Calculations on In₃ZnGa₁₁P₁₅ (No. 1) with DFT (LDA) yield a theoretical widest band gap in the vicinity of the Fermi level of 1.219 eV and a theoretical energy of the lowest unoccupied state relative to the highest occupied state of 0.000 eV.
Calculations on BaCoO₂ (101̄0) (No. 152) (film 11.5 angstroms in thickness) with DFT-PBEsol yield a magnetization M of 0.8 μB per atom.
Calculations on a substitutional In impurity at the Pb site (In_Pb) in Rb₂PbO₃ (No. 62) (site fraction 1/4) with DFT-r2SCAN yield a total magnetic moment per cell of 1 Bohr magnetons and a maximum site-projected spin moment of 0.824 Bohr magnetons.
With DFT-PBEsol, we obtain for HfGeO4 (P4/nbm) a lowest zone-center optical phonon frequency (negative if imaginary) of 124.0 cm⁻¹.
With r²SCAN+SOC, we obtain for a substitutional Pb impurity at the Zr site (Pb_Zr) (site 1 of 4) in HfZr₄MoN₆ (No. 156) (site fraction 1/16) (remark: doubtful: it includes the strain energy of another functional's geometry) a substitution energy E_sub of 6.1 eV.
Calculations on trizinc diantimonide (100) (No. 2) (film 16.9 angstroms in thickness) with WC yield an EA of 4.0 eV.
With PBEsol+DMFT, we obtain for Cu substituting for Co in Mn2CoAl (F-43m) (12.5% Cu) a largest local d moment surviving at long times in the paramagnet of 3.280 Bohr magnetons and a largest instantaneous d-shell magnetic moment of 3.503 Bohr magnetons.
Calculations on neutral O at an interstitial site (Oᵢ) in Y₄Si₃ (No. 220) (28 atoms/cell) with vdW-DF (remark: doubtful: the average over energy may be far from the value at the Fermi level itself, and can even change the other way) yield a density of electronic states g(E) within roughly 0.4 eV on either side of the Fermi level of 0.384 states/eV per atom.
Calculations on B₃Si (No. 74) with SOGGA11 (remark: doubtful: it includes the strain energy of another functional's geometry) yield a formation energy of 0.0 eV per atom.
Calculations on a substitutional In impurity at the Au site (In_Au) (next to 10 Ag and 2 Au) in Au₃Ag₇ (No. 2) (site fraction 1/9) with DFT-HSE06 yield a density of electronic states g(E) within roughly 0.4 eV on either side of the Fermi level of 0.225 states/eV per atom.
Calculations on a neutral missing Zr atom (v_Zr) in ZrNi₄Ag (No. 216) (24 atoms/cell) with rVV10 yield a density of electronic states g(E) within roughly 0.4 eV on either side of the Fermi level of 1.098 states/eV per atom, a total magnetic moment per cell of 0.000 Bohr magnetons and a maximum site-projected spin moment of 0.000 Bohr magnetons.
Calculations on YbAuIn (101̄0) (No. 189) (film 6.7 angstroms in thickness) with DFT-r2SCAN (remark: doubtful) yield a density of electronic states g(E) within roughly 0.2 eV on either side of the Fermi level of 1.318 states/eV per atom.